NbGa2O4 (space group Imma); PBEsol; ΔEf -1.75 eV atom⁻¹
SrF2 (space group P4/nmm, no. 129); HISS; computed smallest valence-to-conduction band gap at the same k-point 9.929 eV
InGeS3 (space group C2/m, no. 12), at 1 GPa; mBJ (remark: doubtful); mh* (harmonic average over directions) 1.087 mₑ
BiSe2 (space group R-3m, no. 166); HSE06+D3(BJ); ΔEf -0.12 eV atom⁻¹
MoCo3SiGe3 (space group P1, no. 1), at 5 GPa; PBEsol; average DOS within approximately ±0.2 eV of the Fermi level 0.810 states/eV per atom
CeAs5 (space group P21/m, no. 11), at 4.5 GPa; HISS (remark: doubtful); spin polarization P close to the Fermi level 4.54 %
CsCN (space group R3m, no. 160); PET-OMat-S (machine-learned potential) (remark: without LO-TO splitting); highest Γ-point phonon frequency 2095 cm⁻¹
NaNbS2 (space group P-6m2), -3% biaxial strain in the (0001) plane; HSE06; electron band mass 0.45 mₑ